Computed values

Compound & System & Functional & Remark & Zero-point-corrected log10 of the reverse reaction rate in s⁻¹ at 125 °C & Zero-point-corrected log10 of the reverse reaction rate in s⁻¹ at 400 °C \\
\hline
SiO2/Si(001) interface with a Si dangling bond backed by two Si and one O (model 3) & 0.7 Å into the Si from interface 2, total charge 0, reaction: Si-H + H′2 → Si-H′ + HH′ & r²SCAN+rVV10 + transition-state theory with a kT/h prefactor & one path at one site in one model; the products have a lower arrangement; the same calculation in HSE06 missed its lab check & -3.2 & 3.6 \\
•Si≡Si_2O defect in the near-interface region of HfO2/SiO2 on (001)-oriented Si (structural model 2) & 0.5 Å into the Si from interface 1, the upper (001) face of Si against SiO2, total charge 0, reaction: Si• + HF → Si-F + H & r²SCAN+rVV10 + transition-state theory with a kT/h prefactor & one path at one site in one model; the released atom ends up bonded, not free; not checked against measurements & -24.4 & -8.9 \\